Compound & System & Theory & Remark & Result \\
\hline
SiO2 on Si(001) & O vacancy (charge 0; 3.1 Å into the amorphous SiO2 from the interface; nearest its centre are Si at 1.4 Å, Si at 1.4 Å and O at 2.3 Å) in a stack & PBEsol on HSE06 geometries & atoms' shifts narrowly missed their lab check; one small model of the interface & defect-induced ΔE_B(O 1s) (initial state, averaged over 2 atoms 4.0 Å from the defect center) 0.00 eV; defect-induced Si 2p core-level binding-energy shift without final-state effects, for an individual atom 4.1 Å from the defect centre 0.05 eV \\
a-HfO₂ on a-SiO₂ & O vacancy (charge +2; 3.1 Å into the amorphous SiO2 from the interface; nearest its centre are O at 1.3 Å, O at 2.0 Å and Si at 2.2 Å) in a stack & PBEsol on HSE06 geometries & atoms' shifts narrowly missed their lab check; one small model of the interface; includes a wider rearrangement of the stack & defect-induced initial-state O 1s binding-energy shift for one atom 2.7 Å from the defect center (higher-valued of 2 site types at that distance) 0.78 eV; defect-induced Si 2p core-level binding-energy shift without final-state effects, for an individual atom 2.7 Å from the defect centre 0.42 eV; defect-induced O 1s core-level binding-energy shift without final-state effects, for an individual atom 2.9 Å from the defect centre 0.38 eV; defect-induced Si 2p core-level binding-energy shift without final-state effects, for an individual atom 3.0 Å from the defect centre 1.04 eV; defect-induced O 1s core-level binding-energy shift without final-state effects, for an individual atom 3.1 Å from the defect centre 0.34 eV; defect-induced O 1s core-level binding-energy shift without final-state effects, for an individual atom 3.3 Å from the defect centre 0.71 eV \\